{"compound": "In–N bond cleavage in [In(OH)3–NH2]⁻ (a cluster model of InN in alkaline solution) by aqueous OH⁻", "system": "3 further explicit waters, etchant at 1 mol/L, hydrolysis", "method": "ωB97M-V/SMD//B3LYP-D4", "remark": "this method missed its lab check; the change with temperature is unreliable; continuum solvation is poor at so high a charge; the metal has fewer neighbors than in many solids, so may react far more easily than its film; the metal may hold too few waters; ωB97M-V's barriers on metals are below measured ones", "Gibbs energy barrier at 80 °C (largest rise from the reactants or any minimum reached first) [kJ/mol]": 22.3, "log10 of the Eyring rate per bond in s⁻¹ (80 °C, 1 mol/L of etchant)": 9.6}
{"compound": "aqueous-phase Si–N bond breaking by H3PO4 in silicon nitride modeled by the Si(OH)3-N(SiH3)2 cluster", "system": "3 further explicit waters, etchant at 1 mol/L, associative path", "method": "ωB97M-V/SMD//B3LYP-D4", "remark": "this method missed its lab check; the change with temperature is unreliable; ωB97M-V's Si-N barriers are far below those from measured etch rates", "Gibbs energy barrier at 80 °C (largest rise from the reactants or any minimum reached first) [kJ/mol]": 85.2, "log10 of the Eyring rate per bond in s⁻¹ (80 °C, 1 mol/L of etchant)": 0.3, "Gibbs energy barrier at 160 °C (largest rise from the reactants or any minimum reached first) [kJ/mol]": 104.3, "log10 of the Eyring rate per bond in s⁻¹ (160 °C, 1 mol/L of etchant)": 0.4}
{"compound": "the aqueous cleavage of the Si-O bond of Si(OH)3-OPO(OH)2 (a cluster model of phosphosilicate glass) by HF", "system": "3 further explicit waters, etchant at 1 mol/L, associative path", "method": "ωB97M-V/SMD//B3LYP-D4", "remark": "this method missed its lab check; the change with temperature is unreliable", "Gibbs energy barrier at 80 °C (largest rise from the reactants or any minimum reached first) [kJ/mol]": 38.1, "log10 of the Eyring rate per bond in s⁻¹ (80 °C, 1 mol/L of etchant)": 7.2}
{"compound": "the aqueous oxidation of the Si-Si bond of SiH2(OH)-SiH2OH (a cluster model of silicon) by peracetic acid", "system": "3 further explicit waters, etchant at 1 mol/L, multistep oxidation", "method": "ωB97M-V/SMD//B3LYP-D4", "remark": "this method missed its lab check; the change with temperature is unreliable", "Gibbs energy barrier at 80 °C (largest rise from the reactants or any minimum reached first) [kJ/mol]": 85.2, "log10 of the Eyring rate per bond in s⁻¹ (80 °C, 1 mol/L of etchant)": 0.3}
{"compound": "cleavage of the Si–O bond in the borosilicate glass model cluster Si(OH)3-OB(OH)2 by aqueous H3PO4", "system": "3 further explicit waters, etchant at 1 mol/L, associative path", "method": "ωB97M-V/SMD//B3LYP-D4", "remark": "this method missed its lab check; the change with temperature is unreliable", "Gibbs energy barrier at 80 °C (largest rise from the reactants or any minimum reached first) [kJ/mol]": 74.8, "log10 of the Eyring rate per bond in s⁻¹ (80 °C, 1 mol/L of etchant)": 1.8, "Gibbs energy barrier at 160 °C (largest rise from the reactants or any minimum reached first) [kJ/mol]": 93.1, "log10 of the Eyring rate per bond in s⁻¹ (160 °C, 1 mol/L of etchant)": 1.7}
{"compound": "aqueous cleavage of the Si-C bond of Si(OH)3-CH2SiH3 (a cluster model of SiC or SiCO) by two HF", "system": "3 further explicit waters, etchant at 1 mol/L, its parts already together, associative path", "method": "ωB97M-V/SMD//B3LYP-D4", "remark": "this method missed its lab check; the change with temperature is unreliable", "Gibbs energy barrier at 80 °C (largest rise from the reactants or any minimum reached first) [kJ/mol]": 176.6, "log10 of the Eyring rate per bond in s⁻¹ (80 °C, 1 mol/L of preassociated etchant)": -13.3}
{"compound": "H3PO4-mediated Si–N bond hydrolysis in Si(NH2)3–N(CH3)2 (SiCN cluster model) in water", "system": "3 further explicit waters, etchant at 1 mol/L, associative path", "method": "ωB97M-V/SMD//B3LYP-D4", "remark": "this method missed its lab check; the change with temperature is unreliable; probably overstates the barrier, as another protonated group would leave first; ωB97M-V's Si-N barriers are far below those from measured etch rates", "Gibbs energy barrier at 80 °C (largest rise from the reactants or any minimum reached first, even off the path) [kJ/mol]": 78.6, "log10 of the Eyring rate per bond in s⁻¹ (80 °C, 1 mol/L of etchant)": 1.2, "Gibbs energy barrier at 160 °C (largest rise from the reactants or any minimum reached first, even off the path) [kJ/mol]": 77.4, "log10 of the Eyring rate per bond in s⁻¹ (160 °C, 1 mol/L of etchant)": 3.6}
{"compound": "H3PO4-promoted aqueous hydrolysis of the Si-Si bond of Si(SiH3)(OH)2-SiH3 (Si cluster model)", "system": "3 further explicit waters, etchant at 1 mol/L, direct path with no adduct", "method": "ωB97M-V/SMD//B3LYP-D4", "remark": "this method missed its lab check; the change with temperature is unreliable", "Gibbs energy barrier at 80 °C (largest rise from the reactants or any minimum reached first) [kJ/mol]": 104.5, "log10 of the Eyring rate per bond in s⁻¹ (80 °C, 1 mol/L of etchant)": -2.6, "Gibbs energy barrier at 160 °C (largest rise from the reactants or any minimum reached first) [kJ/mol]": 120.8, "log10 of the Eyring rate per bond in s⁻¹ (160 °C, 1 mol/L of etchant)": -1.6}
{"compound": "the aqueous cleavage of the Si-O bond of Si(OH)3-OB(OH)3⁻ (a cluster model of borosilicate glass) by F⁻", "system": "3 further explicit waters, etchant at 1 mol/L, associative path", "method": "ωB97M-V/SMD//B3LYP-D4", "remark": "this method missed its lab check; the change with temperature is unreliable; continuum solvation is poor at so high a charge", "Gibbs energy barrier at 80 °C (largest rise from the reactants or any minimum reached first) [kJ/mol]": 94.3, "log10 of the Eyring rate per bond in s⁻¹ (80 °C, 1 mol/L of etchant)": -1.1}
{"compound": "aqueous cleavage of the Si-O bond of SiF3-OSO2OH (a cluster model of SiO2 in sulfuric acid) by F⁻", "system": "3 further explicit waters, etchant at 1 mol/L, associative path", "method": "ωB97M-V/SMD//B3LYP-D4", "remark": "this method missed its lab check; the change with temperature is unreliable", "Gibbs energy barrier at 80 °C (largest rise from the reactants or any minimum reached first) [kJ/mol]": 21.4, "log10 of the Eyring rate per bond in s⁻¹ (80 °C, 1 mol/L of etchant)": 9.7}
{"compound": "the aqueous cleavage of the Ge-Si bond of Ge(SiH3)(OH)2-SiH3 (a cluster model of SiGe) by HF2⁻", "system": "4 further explicit waters, etchant at 1 mol/L, direct path with no adduct", "method": "ωB97M-V/SMD//B3LYP-D4", "remark": "this method missed its lab check; the change with temperature is unreliable; ωB97M-V's barriers for Ge and SiGe are far above those from measured etch rates", "Gibbs energy barrier at 80 °C (largest rise from the reactants or any minimum reached first) [kJ/mol]": 144.6, "log10 of the Eyring rate per bond in s⁻¹ (80 °C, 1 mol/L of etchant)": -8.5}
{"compound": "oxidation of the Si–Si bond in the silicon cluster model SiH2F–SiH3 by aqueous peracetic acid", "system": "3 further explicit waters, etchant at 1 mol/L, multistep oxidation", "method": "ωB97M-V/SMD//B3LYP-D4", "remark": "this method missed its lab check; the change with temperature is unreliable", "Gibbs energy barrier at 80 °C (largest rise from the reactants or any minimum reached first) [kJ/mol]": 86.3, "log10 of the Eyring rate per bond in s⁻¹ (80 °C, 1 mol/L of etchant)": 0.1}
{"compound": "Si nitride Si-N bond cleavage by HF2⁻ (Si(NH2)2F-NH2 cluster, aqueous phase)", "system": "3 further explicit waters, etchant at 1 mol/L, associative path", "method": "ωB97M-V/SMD//B3LYP-D4", "remark": "this method missed its lab check; the change with temperature is unreliable; ωB97M-V's Si-N barriers are far below those from measured etch rates", "Gibbs energy barrier at 80 °C (largest rise from the reactants or any minimum reached first) [kJ/mol]": 48.9, "log10 of the Eyring rate per bond in s⁻¹ (80 °C, 1 mol/L of etchant)": 5.6}
{"compound": "aqueous cleavage of the Si-O bond of SiF3-OSO2OH (a cluster model of SiO2 in sulfuric acid) by water", "system": "3 further explicit waters, in pure water, associative path", "method": "ωB97M-V/SMD//B3LYP-D4", "remark": "this method missed its lab check; the change with temperature is unreliable", "Gibbs energy barrier at 80 °C (largest rise from the reactants or any minimum reached first) [kJ/mol]": 16.5, "log10 of the Eyring rate per bond in s⁻¹ (80 °C, in pure water)": 10.4, "Gibbs energy barrier at 160 °C (largest rise from the reactants or any minimum reached first) [kJ/mol]": 17.9, "log10 of the Eyring rate per bond in s⁻¹ (160 °C, in pure water)": 10.8}
{"compound": "the aqueous cleavage of the Si-O bond of SiF3-OSiH3 (a cluster model of SiO2) by H2PO4⁻", "system": "3 further explicit waters, etchant at 1 mol/L, associative path", "method": "ωB97M-V/SMD//B3LYP-D4", "remark": "this method missed its lab check; the change with temperature is unreliable", "Gibbs energy barrier at 80 °C (largest rise from the reactants or any minimum reached first) [kJ/mol]": 32.9, "log10 of the Eyring rate per bond in s⁻¹ (80 °C, 1 mol/L of etchant)": 8.0, "Gibbs energy barrier at 160 °C (largest rise from the reactants or any minimum reached first) [kJ/mol]": 46.8, "log10 of the Eyring rate per bond in s⁻¹ (160 °C, 1 mol/L of etchant)": 7.3}
{"compound": "aqueous reaction of water with the Al2O3 model cluster AlF2(H2O)-OAl(OH)2(H2O) that breaks the Al–O bond", "system": "3 further explicit waters, in pure water, hydrolysis", "method": "ωB97M-V/SMD//B3LYP-D4", "remark": "this method missed its lab check; the change with temperature is unreliable; the metal has fewer neighbors than in many solids, so may react far more easily than its film; the metal may hold too few waters; ωB97M-V's barriers on metals are below measured ones; forms with a further bridge, which can be much lower, were left out", "Gibbs energy barrier at 80 °C (largest rise from the reactants or any minimum reached first) [kJ/mol]": 51.2, "log10 of the Eyring rate per bond in s⁻¹ (80 °C, in pure water)": 5.3, "Gibbs energy barrier at 160 °C (largest rise from the reactants or any minimum reached first) [kJ/mol]": 53.2, "log10 of the Eyring rate per bond in s⁻¹ (160 °C, in pure water)": 6.5}